First-principles data

Q: What does DD-PBE0 on HSE06 geometries give for the Feᵢ defect in α-Al₂O₃ (charge -1, spin 1/2, about C1 symmetry, nucleus: O with 4 Al at 1.87 to 1.98 Å, 2.53 Å from the atom with the most spin) (remark: this charge is never the stable one)?
A: The ¹⁷O hyperfine coupling (A_xx + A_yy + A_zz)/3 is -21.9 MHz, the ¹⁷O anisotropic hfi parameter (A∥ − a)/2 is -2.99 MHz, the ¹⁷O C_Q is 2.50 MHz and the spin density integrated over the atom's Voronoi cell is 0.021 electrons.

Task: estimate the HSE06 hybrid DFT result for a Mg_{Si}-N_{O} pair in alpha-quartz O₂Si (charge -1, spin 1, about C1 symmetry, nucleus: O with 2 Si at 1.60 to 1.62 Å, 2.69 Å from the atom with the most spin).
Answer: ¹⁷O hyperfine coupling (A_xx + A_yy + A_zz)/3 -1.23 MHz, ¹⁷O anisotropic hfi parameter (A∥ − a)/2 -2.80 MHz, ¹⁷O C_Q -5.19 MHz, quadrupolar asymmetry parameter η_Q 0.32, spin density integrated over the atom's Voronoi cell 0.033 electrons and PAW-sphere s spin population of the atom 0.001 electrons

Task: estimate the HSE06 hybrid DFT result for Si on Hf's site next to interstitial O in monoclinic HfO2 (space group P21/c) (charge +1, spin 1/2, about C1 symmetry, nucleus: O with 1 O at 1.32 Å and 2 Hf at 2.20 to 2.53 Å, 1.32 Å from the atom with the most spin).
Answer: ¹⁷O hyperfine coupling (A_xx + A_yy + A_zz)/3 -28.5 MHz, ¹⁷O anisotropic hfi parameter (A∥ − a)/2 -61.3 MHz, ¹⁷O C_Q -15.2 MHz, quadrupolar asymmetry parameter η_Q 0.78, spin density integrated over the atom's Voronoi cell 0.337 electrons and PAW-sphere s spin population of the atom 0.005 electrons

Task: estimate the r2SCAN on HSE06 geometries result for the Al_{Zr} defect in m-O₂Zr (charge +1, spin 1, about C1 symmetry, nucleus: O with 1 Al at 2.00 Å and 3 Zr at 2.13 to 2.36 Å, 2.89 Å from the atom with the most spin) (remark: a lower, rearranged state exists; in a test radical the isotropic part was over 25% off the all-electron value).
Answer: ¹⁷O hyperfine coupling (A_xx + A_yy + A_zz)/3 -3.96 MHz and ¹⁷O anisotropic hfi parameter (A∥ − a)/2 -3.44 MHz